First-principles data

ScTiNi2 in P4/mmm, (110) surface plane, film 8.5 angstroms in thickness by BEEF-vdW -> work function φ 3.7 eV
AgAuAl2O4 in P-6m2, (11-20) surface plane, film 5.8 angstroms in thickness by vdW-DF-C09 (remark: doubtful: it includes the strain energy of another functional's geometry) -> specific surface energy 1.8 J/m²